| compound | symmetry | theory | cell volume per atom [A^3/atom] |
|---|---|---|---|
| NaAcS2 | R-3m, rhombohedral | r2SCAN | 27.5 |